1. ordered Si2.5Ge0.5C2 (#44), -1.5% (001) biaxial strain: DFT (LDA) calculated E_g 0.00 eV
2. elemental silver: DFT-r2SCAN D(E) averaged from about 0.2 eV below to about 0.2 eV above E_F 0.258 states/eV per atom, Fermi-surface average of v_F 14.72 10⁵ m/s, Hill-averaged shear modulus G_H 29.42 GPa, isotropic Young's modulus in the Voigt–Reuss–Hill (VRH) scheme 80.59 GPa, C11 123.7 GPa, C12 92.62 GPa; vs measured: shear modulus 28 GPa (fcc), Young's modulus 82.7 GPa (fcc), C11 120 GPa (fcc, single crystal, 298 K), C12 89.7 GPa (fcc, single crystal, 298 K)
3. WHf2MoS5Se3 (#6): DFT-r2SCAN D(E) averaged from about 0.4 eV below to about 0.4 eV above E_F 0.465 states/eV per atom
4. Al2PSb (R3m): DFT-PBE calculated E_g 0.38 eV
5. NaScHf2O6 (#25), at 1.5 GPa: PET-MAD-S 1.6 (machine-learned potential) volume 13.5 Å³/atom
6. germanium difluoride (#62): rev-vdW-DF2 length of lattice vector a 8.330 Å, lattice constant b 5.313 Å, c-axis lattice parameter 4.326 Å, crystal density 3.838 g/cm3, mean NN distance 1.904 Å, shortest Ge nearest-neighbor distance 1.859 Å; vs measured: GeF2 (orthorhombic, P212121): density 3.64 g/cm³ (298 K)
7. WNbCN (#187): WC D(E) averaged from about 0.2 eV below to about 0.2 eV above E_F 0.456 states/eV per atom, Fermi-surface average of v_F 5.005 10⁵ m/s
8. Al3As2Sb (#44), +1.6% axial strain in the [100] direction: DFT (LDA) frequency of the lowest Γ-point optical mode (negative values denote imaginary frequencies) 76.94 1/cm
9. β-diniobium nitride (#162), -1.2% (0001) biaxial strain: DFT (LDA) (remark: doubtful: the k-mesh, or the interpolation on it, may be too coarse) D(E) averaged from about 0.2 eV below to about 0.2 eV above E_F 0.371 states/eV per atom
10. PbZnSe2 (#187): rev-vdW-DF2 E_f -0.37 eV per atom
11. TiNiZn2 (#225): DFT-r2SCAN D(E) averaged from about 0.2 eV below to about 0.2 eV above E_F 0.471 states/eV per atom, Fermi-surface average of v_F 2.989 10⁵ m/s
12. calcium titanium oxide (#148): DFT-PBEsol frequency of the lowest Γ-point optical mode (negative values denote imaginary frequencies) 187.5 1/cm, ε_∞ (isotropic average) 4.756, n_avg (long-wavelength limit, mean over directions) 2.181, birefringence (n_e − n_o) -0.244; vs measured: CaTiO3 (Pnma): electronic permittivity 6 (square of refractive index); CaTiO3 (perovskite, Pnma): refractive index 2.38 (at 589 nm, single value), size of the birefringence 0.017 (at 589 nm)
13. RbAu5 (#191), same cell size and shape as KAu5: DFT (LDA) N(E_F) 0.227 states/eV per atom
14. CrMoC2 (P4/mmm): MACE-MPA-0 (machine-learned potential) (remark: without LO-TO splitting) ω_max(Γ) 391 1/cm
15. vacancy-ordered double perovskite Cs2WCl6 (Fm-3m): PW91 E_f -1.45 eV per atom; vs measured: formation enthalpy -1446 kJ/mol, or -1.665 eV/atom (298 K, combustion calorimetry)
16. YGaN2 (#166): DFT-PBE calculated E_g 1.60 eV
17. aluminium tantalate (#30): DFT-HSE06 calculated direct gap E_g,dir 5.514 eV
18. ordered Zn0.75Hg0.25Se (#6), -0.5% (010) biaxial strain: DFT-PBEsol calculated E_g 0.46 eV
19. AgTe2Se (#139), -3% axial strain in the [001] direction: DFT-PBEsol (remark: doubtful) total energy per atom referenced to zero strain 6.031 meV per atom
20. InGa3Al2P6 (#146): GFN1-xTB (tight binding) (remark: without LO-TO splitting) ω_max(Γ) 403 1/cm
21. ReSTe (#187): PBE+D3(BJ) frequency of the lowest Γ-point optical mode (negative values denote imaginary frequencies) 29.53 1/cm
22. NbMo3S8 (#187), +3% (0001) biaxial strain: DFT-PBE (remark: doubtful) D(E) averaged from about 0.4 eV below to about 0.4 eV above E_F 0.197 states/eV per atom
23. ordered AlSe0.875S0.125 (#6): rev-vdW-DF2 calculated E_g 1.15 eV
24. BaPbTi2O6 (#38): MACE-MPA-0+D3(BJ) (machine-learned potential) E_f -2.92 eV per atom